First-principles data

formula; space group; case; theory; calculated lowest dipole-allowed excitonic transition energy (using the G_0W_0 gap) [eV]
Na2TiO3; Fddd; -; the Bethe-Salpeter equation (on r2SCAN's bands, from G0W0's gap); 4.21
Ba2WO3F4; Cc; gap: G0W0; the Bethe-Salpeter equation (on r2SCAN's bands, from G0W0's gap); 5.06
KGeBrF2; P21/m; gap: G0W0; the Bethe-Salpeter equation (on r2SCAN's bands, from G0W0's gap); 4.94
rhombohedral KIO3; R3m; gap: G0W0; the Bethe-Salpeter equation (on r2SCAN's bands, from G0W0's gap); 4.59
BN; P63/mmc; -; the Bethe-Salpeter equation (on r2SCAN's bands, from G0W0's gap); 5.67
Rb2HfS3; Cmcm; gap: G0W0; the Bethe-Salpeter equation (on r2SCAN's bands, from G0W0's gap); 2.95
Y2WO6; P212121; -; the Bethe-Salpeter equation (on r2SCAN's bands, from G0W0's gap); 4.47
Na3LiW2O8; P1; gap: G0W0; the Bethe-Salpeter equation (on r2SCAN's bands, from G0W0's gap); 4.70